Compound; Space group; Case; Theory; Result
pyrochlore Y2Cr2O7; -; -; r²SCAN+U, with HSE06's ε∞; ε_s 43
Ta8Zn; I4/mmm; (110) surface; r²SCAN; r2SCAN-calculated oxygen adsorption energy ΔE_O -3.195 eV
Pd5Al; Pnma, #62; -; RPBE; "H adsorption energy (RPBE) -0.434 eV; ΔE_CO* (RPBE) -1.54 eV; energy of adsorption of H minus that of CO using the Hammer–Hansen–Nørskov revised PBE (RPBE) functional 1.11 eV"
Y2O2Te; I4/mmm, #139; -; HSE; "calculated minimum vertical gap between the valence and conduction bands 3.06 eV; calculated band gap with SOC 1.65 eV"
La2C; R-3m; -; GGA-PBEsol; "modulus of elasticity in shear 11 GPa; E 31 GPa"
CaNb2O4; Pbcm; -; HSE; magnetization M 0.0 μB/atom
La2SnAs; Cmcm, #63; -; r²SCAN+rVV10; V/N 31 Å^3/atom
Ta2CrRe (111); Fm-3m, #225; -; r²SCAN; surface energy σ 2.9 J/m2
ordered In1.5Al0.5O3; R-3, #148; H interstitial; derived from HSE06, and from a hydrogen-like model (on r²SCAN's band mass), and from the study of a defect (r²SCAN, against HSE06's band edges); E_form(H⁺) at the H donor level 1.73 eV
Cu2BeGeTe4; I-4; -; HSE; calculated bandgap 0.7 eV
Ga4PbSb2Te; I-42m; -; HSE06+D3; calculated bandgap 0.5 eV
Ta6MnAl6 (01-12); R-3m, #166; -; r²SCAN; electron work function 4.2 eV